Compound; Case; Method; Remark; Vacancy exchange barrier with a neighboring W vacancy [eV]
W-site Be in amorphous W36Si14N50; site-averaged; PBEsol on r²SCAN geometries; "not checked against measurements; a learned potential made the glass; other atoms move most in some hops; sites were chosen for an easy hop of the host's atom"; 0.77
W-site P in amorphous Ta40W35Si25; site-averaged; PBEsol on r²SCAN geometries; "not checked against measurements; a learned potential made the glass; only 2 sites gave a value; sites were chosen for an easy hop of the host's atom"; 0.84
Y on W's site in amorphous W36Si14N50; mean over sites; RPBE on r²SCAN geometries; "not checked against measurements; a learned potential made the glass; sites were chosen for an easy hop of the host's atom"; 1.01
W-site Y in amorphous Ta40W35Si25; site-averaged; PBEsol on r²SCAN geometries; "not checked against measurements; a learned potential made the glass; some hops end in hardly any well; only 1 site gave a value; sites were chosen for an easy hop of the host's atom"; 1.50